{"formula": "KLiBa2Th4N3F13", "sg": "Cmmm, no. 65", "xc": "r2SCAN+rVV10", "energy of formation [eV/atom]": -3.73}
{"formula": "Zn2SnSiN4", "sg": "Pc, no. 7", "xc": "r2SCAN", "energy of formation [eV/atom]": -0.52}
{"formula": "In32Sn7TeS32", "sg": "P1, no. 1", "xc": "HSEsol", "energy of formation [eV/atom]": -0.58}
{"formula": "Ca9Zn(AsO4)6(O2)", "sg": "P1, no. 1", "xc": "r2SCAN+rVV10", "energy of formation [eV/atom]": -2.42}